La8PtGa2 (C2/m) by r2SCAN -> avg. Bader charge (La) 0.73 e, avg. Bader charge (Pt) -2.27 e, avg. Bader charge (Ga) -1.77 e